Calculated properties

We ran r2SCAN+SOC on Sn4AsI2Br3 (C2/m, No. 12) (remark: doubtful: it includes the strain energy of another functional's geometry) and found that its energy of mixing from Sn4AsI5 and Sn4AsBr5 in the C2/m structure is 1.688 meV/atom.